First-principles data

[WC] Sc3GaBAlN6 (Cm) (remark: doubtful: it includes the strain energy of another functional's geometry): energy of mixing from Sc3Ga2AlN6 and Sc3B2AlN6 in the Cm structure = 5.964 meV/atom